DFT (r2SCAN) run on amorphous In-Ga-Zn oxide (In:Ga:Zn = 3:2:1), 14 O atoms (those within 4 Å of the defect) at an O vacancy (charge 0; the missing O was bonded to 2 In, 1 Ga and 1 Zn; nearest metals Zn at 1.5 Å, Ga at 1.7 Å, In at 2.2 Å, In at 2.7 Å and In at 3.2 Å) (remark: not checked against measurements; a learned potential made the glass) finished: mean O 1s ΔBE (initial state, same atoms, defective minus defect-free) = 0.04 eV
DFT (r2SCAN) run on amorphous In-Ga oxide (In:Ga = 2:1), 13 O atoms (those within 4 Å of the defect) at an O vacancy (charge +2; the missing O was bonded to 2 In and 1 Ga; nearest metals In at 2.2 Å, In at 2.2 Å, Ga at 2.9 Å, In at 3.1 Å and Ga at 3.2 Å) (remark: not checked against measurements; a learned potential made the glass; without the cell's charged background, about 0.2 eV higher per unit of positive charge) finished: mean O 1s ΔBE (initial state, same atoms, defective minus defect-free) = 0.16 eV